Calculations on the reaction TaCp(CO)4(g) + 2/3 Si3H8(g) → TaSi2(s) + 5/2 C2H4(g) + 4 CO(g) + 1/6 H2(g) with r²SCAN+rVV10//rev-vdW-DF2 (remark: this method missed its lab check, putting depositions too far uphill) yield an electronic reaction energy of 2.07 eV, a reaction free energy with each gas at 1 bar (200 °C) of -1.26 eV, a reaction free energy with each gas at 1 bar (300 °C) of -1.95 eV and a reaction free energy with each gas at 1 bar (400 °C) of -2.63 eV.

With ωB97X-D3(BJ), we obtain for the encounter complex in the gas-phase protolytic reaction of HfI4 with CH3OH yielding Hf(CH3O)I3 and HI (calculated as a singlet) a H-I distance (bond that the reaction forms) of 2.77 Å and a H-I Mayer bond order (bond that the reaction forms) of 0.04.

With r²SCAN+rVV10, we obtain for the etch step (*Si)(*SiH)2SiBr + HF(g) → (*Si)(*SiH)SiBrF + *SiH2 (HF breaking the Si-Si chain bond) on Si(110):H (1 H per top Si) (1.25 nm² slab model) a length of the new Si-F bond in the product of 1.63 Å and a length of the new Si-H bond in the product of 1.52 Å.

With r²SCAN with semicore states, we obtain for an O atom (bonded to 1 In and 3 Zn at 1.94 to 2.28 Å) in a-InGaZnO (In:Ga:Zn = 1:1:2) (defect-free, melt-quenched sample 6) (remark: such values missed their lab check; a learned potential made the glass) a quadrupole coupling C_Q of ¹⁷O of -2.80 MHz.

Calculations on the C_Si–O_N complex in beta-Si3N4 (space group P6_3/m) (charge -2, C1 symmetry, local vibrational mode: the 2nd highest of 2 found about its light atoms, in a phonon gap) with PBEsol at r²SCAN's lattice (remark: its lab check passed, but had no case like this; may lie within the host's longitudinal optical band) yield a harmonic wavenumber of 748 cm-1.

With LAK ΔSCF on r²SCAN geometries, we obtain for a Zn atom (with a share of the trapped electrons; neighbours O at 1.92, 1.99 and 2.13 Å; nearest metal Zn at 2.39 Å; 1.83 Å from the defect) at an O vacancy holding one H (charge -1; as H on metal; the missing O was bonded to 1 In and 3 Zn; nearest metals Zn at 1.5 Å, Zn at 1.7 Å, Zn at 1.8 Å, Zn at 2.6 Å and Zn at 2.9 Å) in amorphous In-Zn-O with In:Zn = 1:3 (remark: not checked against measurements; a learned potential made the glass; metals trap two of the electrons, and in HSE06 such forms are almost never as stable as charge +1; without the cell's charged background, about 0.2 eV higher per unit of positive charge) a core-level Zn 2p binding-energy shift (relative to its element's mean in the defect-free film) of 0.29 eV.

With DFT (r2SCAN), we obtain for the O_i defect in TiN (space group Fm-3m) (most stable position, O coordination: 4 Ti + 4 N, O source: O2(g)) (remark: not checked against measurements) a solution energy (without zero-point energy) of 1.98 eV and a solution energy (with zero-point energy) of 2.06 eV.

With HSE06 on r²SCAN geometries, we obtain for an O atom (bonded to 1 Ga and 2 Zn at 1.79 to 1.92 Å) in a-InGaZnO (In:Ga:Zn = 1:3:2) (defect-free, melt-quenched sample 3) (remark: such values missed their lab check; a learned potential made the glass) a quadrupole coupling C_Q of ¹⁷O of 4.85 MHz.

With DFT (PBEsol), we obtain for HfO2:(V,N) in the polar Pca2₁ phase, 6.25% cation-site V and 3.12% anion-site N (mechanically free, single Hf30V2O62N2 SQS, monodomain, long axis as 1, polarization as 3, sign of P taken from the fluorite reference) (remark: not checked against measurements) an elastic constant C44 of 81 GPa, an elastic constant C55 of 72 GPa and an elastic constant C66 of 119 GPa.

With RPBE on r²SCAN+rVV10 geometries, we obtain for a shorted metal-ferroelectric-metal structure of Pca2_1 Hf0.5Zr0.5O2(001) with Zr(0001) as top and bottom electrodes (t_FE = 8 cation layers, ordered cations, hcp-Zr strained to the FE lattice, abrupt monodomain model, P vs. cubic fluorite) (remark: the same calculation in r2SCAN+rVV10 missed its lab check; the electrode is strained by up to 6.6%; an electrode reconstructed; includes any change in the interface's bonding) a change in the electron barrier on polarization switching (pointing away from the electrode minus toward it) of -0.43 eV.

With r²SCAN with HSE06 band edges, we obtain for the Ti_i defect in periclase (MgO) (at the chemical-potential limit giving the lowest formation energy, Δμ(Ti) = -0.07 eV (elemental reference)) (remark: a lower state may be missing; an unsure finite-size correction; not checked against measurements) a formation energy with Fermi level at valence band top (charge +3) of -2.76 eV and a formation energy with Fermi level in mid gap of 7.05 eV.

With rev-vdW-DF2, we obtain for a 1T-SnS2-monolayer-supported Cu6 cluster (adsorption only, no surface reaction) (remark: the same calculation in r2SCAN+rVV10 missed its lab check; a larger cell may hold a lower, longer shape; rests on an intact structure that is metastable against reacting with the surface; the flat form isn't level) an energy of the heaped or upright form less the flat-lying form of -0.38 eV.